DFT results

Formula, Symmetry, Case, Method, Remark, Surface energy [J m⁻²]
Ti2HgN, P63/mmc, (0001) surface, r2SCAN meta-GGA, -, 1.82
WTi3C4, No. 221, (100) surface plane, r2SCAN meta-GGA, -, 1.61
AlGa2N3, No. 36, (010) surface plane, r2SCAN meta-GGA, -, 2.04
Ca3SiO5, No. 186, (10-11) surface plane, r2SCAN meta-GGA, may be polar, 1.22
Cr3Si-type Mo3Si, -, (111) surface plane, r2SCAN meta-GGA, -, 3.05
spinel Fe2ZnO4, No. 227, (210) surface plane, r2SCAN meta-GGA, -, 1.36
Zr2Si, No. 140, (101) surface plane, r2SCAN+rVV10, -, 2.32
Ga3Ti5O, No. 193, (10-10) surface plane, r2SCAN meta-GGA, -, 2.03
InPd2Y, No. 194, (11-23) surface plane, r2SCAN meta-GGA, -, 1.35
Sc3Se2S2, No. 12, (101) surface plane, r2SCAN meta-GGA, -, 0.58
Zn4Cu4Ca3, No. 71, (121) surface plane, r2SCAN meta-GGA, -, 0.86
InAsTe, No. 62, (001) surface plane, r2SCAN+rVV10, -, 0.18